Calculated properties

| formula | symmetry | case | measured | functional | remark | result |
|---|---|---|---|---|---|---|
| Ti4Ta4SiGe3 | #38 | +2.4% equibiaxial strain in (100), other strain components zero | - | DFT (PBEsol) | - | softest optical mode frequency at q = 0 (negative if unstable) -47.54 cm^-1 |
| A15 V3Sn | Pm-3n | +1% biaxial strain in the (001) plane | - | DFT (PBEsol) | - | softest optical mode frequency at q = 0 (negative if unstable) 87.73 cm^-1 |
| HfRhCo4 | #216 | in the NbRhCo4 lattice | - | DFT (r2SCAN) | - | softest optical mode frequency at q = 0 (negative if unstable) 137.8 cm^-1 |
| Cu3AsTe2Se2 | #5 | +3% uniaxial strain parallel to [001] | - | SevenNet-l3i5 (machine-learned potential) | - | softest optical mode frequency at q = 0 (negative if unstable) 45.27 cm^-1 |
| ScCuSe2 | #113 | - | - | DFT (PBEsol) | - | softest optical mode frequency at q = 0 (negative if unstable) 75.81 cm^-1 |
| Mg4Co | I4/m | - | - | DFT (r2SCAN) | - | softest optical mode frequency at q = 0 (negative if unstable) 163.4 cm^-1 |
| β-gallium(II) sulfide | - | - | - | DFT (LDA) | - | softest optical mode frequency at q = 0 (negative if unstable) 27.85 cm^-1 |
| SiO2 (silicon dioxide) | #20 | +4.5% uniaxial strain parallel to [001] | unstrained SiO2 (α-quartz, P3121): electronic permittivity 2.4 | r2SCAN+D3(BJ) | doubtful: the cell's symmetry or starting geometry may have kept it from a lower structure | softest optical mode frequency at q = 0 (negative if unstable) -49.42 cm^-1; one-third of the trace of the high-frequency dielectric tensor 2.127 |
| Cs2GeCl5Br | I4mm | +1.6% uniaxial strain along [110] | - | HISS | - | softest optical mode frequency at q = 0 (negative if unstable) 40.12 cm^-1 |
| ZrGeO4 (zirconium germanate) | #65 | +3% equibiaxial strain in (001), other strain components zero | - | GAM | - | softest optical mode frequency at q = 0 (negative if unstable) 121.5 cm^-1 |
| ilmenite-type zinc metastannate | - | - | - | PET-MAD-S 1.6 (machine-learned potential) | - | softest optical mode frequency at q = 0 (negative if unstable) 120.6 cm^-1 |
| Ba2InPO6 | #225 | +1.5% biaxial strain parallel to (001) | - | PET-OMat-S (machine-learned potential) | - | softest optical mode frequency at q = 0 (negative if unstable) 123.6 cm^-1 |
| Li2SiSe3 | #9 | in the Li2SiS3 lattice | - | DFT (r2SCAN) | - | softest optical mode frequency at q = 0 (negative if unstable) 51.90 cm^-1; one-third of the trace of the high-frequency dielectric tensor 5.134; zero-frequency electronic refractive index (directional average) 2.266 |
| Cs2TlCl3 | #71 | +1.5% biaxial strain parallel to (001) | - | DFT (r2SCAN) | - | softest optical mode frequency at q = 0 (negative if unstable) -53.83 cm^-1 |
| Sb2AlNAs2 | P3m1 | - | - | PET-OMAD-S (machine-learned potential) | - | softest optical mode frequency at q = 0 (negative if unstable) 20.63 cm^-1 |
| ScAgAl | P-6m2 | - | - | MACE-MPA-0 (machine-learned potential) | - | softest optical mode frequency at q = 0 (negative if unstable) 105.2 cm^-1 |